Calculated properties

Within r2SCAN meta-GGA, a sheet of ZrS2 (+4.8% uniaxial strain in its plane, at right angles to a shortest lattice vector) is found to have an E_vac − E_CBM of 5.18 eV.
A freestanding sheet of GeBi2Te4 (+2% uniaxial strain along a shortest lattice vector) was studied in r2SCAN meta-GGA (remark: doubtful), where its E_vac − E_CBM equals 4.32 eV.